First-principles data

HSE06 gives Sn$_\text{Al}$ in Ga$_{2}$AlSb$_{3}$ (gallium aluminum antimonide) [P31m] (substituted fraction x = 1/6) a calculated largest E$_{g}$ near the Fermi energy of 0.657 eV and a calculated energy separation between the highest filled and lowest empty states of 0.000 eV. HSE06 gives the ZrSSe (010) surface [Pnma] (7.7 Å slab) a conduction band minimum below the vacuum level of 4.4 eV. BEEF-vdW predicts that neutral Mo$_\text{Ta}$ in Ta$_{2}$MoN$_{3}$ (tantalum molybdenum nitride) [P$\bar{6}$m2] (pure-element reservoirs, 24-atom supercell) has a formation energy of 1.4 eV. MACE-MPA-0 (machine-learned potential) predicts that Pt$_\text{Cd}$ in Cu$_{2}$CdGeTe$_{4}$ [I$\bar{4}$2m] (substituted fraction x = 1/4) has a substitution energy of 0.8 eV. HSEsol predicts that NaFeP (sodium iron phosphide) [P4/nmm] has a calculated energy gap of 0.0 eV. r²SCAN gives a neutral Au-on-In antisite in Au7CuIn2Sb2 [C2/m] (24-atom cell) a density of states within about 0.4 eV of the Fermi energy of 0.402 states/eV per atom. SevenNet-l3i5 (machine-learned potential) gives La$_{3}$NbO$_{7}$ (lanthanum niobium oxide) [C222$_{1}$] a ΔE$_{f}$ of -3.3 eV/atom. GGA-PBEsol predicts that CdAs4 [P21/c] has a density of states within about 0.4 eV of the Fermi energy of 0.122 states/eV per atom. vdW-DF3-opt2 gives the (001) face of Au-Cu compound AuCu [I4$_{1}$/amd] (12.0 Å slab) a calculated energy gap of 0.0 eV. GGA-PBEsol gives Mn substituting for Au in AuIn2 [Fm-3m] (1 in 8) (remark: doubtful: a missing or small moment may come from starting with too little spin, or none) a density of states within about 0.4 eV of the Fermi energy of 0.470 states/eV per atom. r²SCAN predicts that Cd$_\text{Ga}$ in Ta$_{5}$GaSi$_{2}$ (tantalum gallium silicide) [Fmmm] (substituted fraction x = 1/4) has a substitution energy of 2.2 eV. rVV10 gives the (010) face of Ca$_{3}$Al$_{2}$Si$_{2}$ (calcium aluminum silicide) [Immm] (11.1 Å slab) an E$_{vac}$ − E$_{F}$ of 3.6 eV. HSE06 gives Ge substituting for Si (site 2 of 2) in W2TiSi2C5 [R3m] (1 in 8) (remark: doubtful: the cell isn't fully relaxed) a density of states within about 0.4 eV of the Fermi energy of 0.273 states/eV per atom. r²SCAN+D3(BJ) predicts that Te$_{4}$O$_{4}$SeS$_{3}$ [Cm] (remark: doubtful) has a CBM effective mass of 0.29 m_e. r²SCAN predicts that In$_\text{Au}$ in Zr-Au-Ag compound Zr$_{2}$AuAg [I4/mmm] (substituted fraction x = 1/8) has a density of states within about 0.4 eV of the Fermi energy of 0.931 states/eV per atom. HSE06 predicts that CoCu7 [P21/m] has a magnetization M of 0.3 μB/atom. GGA-PBEsol gives Pb$_{3}$CdSeTe$_{3}$ [Amm2] an atomic volume of 31 A^3/atom. r²SCAN gives Fe substituting for Pd (site 2 of 3) in vysotskite (PdS) [P42/m] (1 in 16) (remark: doubtful: the run may have ended in a false, metastable or unconverged electronic or spin state) a cell spin magnetic moment of 2.074 μB and a largest local magnetic moment (spin contribution) of 2.270 μB. BEEF-vdW predicts that Ir$_{2}$NiO$_{6}$ (iridium nickel oxide) [P4$_{2}$/mnm] (remark: doubtful: it includes the strain energy of another functional's geometry) has a ΔE$_{f}$ of -0.8 eV/atom. MACE-MPA-0 (machine-learned potential) gives Mn$_\text{Rh}$ in Ca-Rh-Pd-Sn compound Ca$_{2}$RhPdSn$_{4}$ [Amm2] (substituted fraction x = 1/4) a substitution energy of 1.6 eV. r²SCAN+D3(BJ) gives the (100) face of SrMg$_{2}$PtSi (strontium magnesium platinum silicide) [I4mm] (4.4 Å slab) a specific surface energy of 1.2 J/m2. GGA-PBEsol gives the (110) face of ScAlN$_{2}$ (scandium aluminum nitride) [P4/nmm] (10.8 Å slab) an ionisation energy of 3.8 eV. PET-OMat-S (machine-learned potential) predicts that the (100) surface of RhPd3 [I4/mmm] (7.7 Å film) has a specific surface energy of 1.7 J/m2. GGA-PBEsol predicts that the (100) face of magnesium selenate (MgSeO$_{4}$) [I$\bar{4}$] (13.5 Å slab) has a calculated energy gap of 3.4 eV.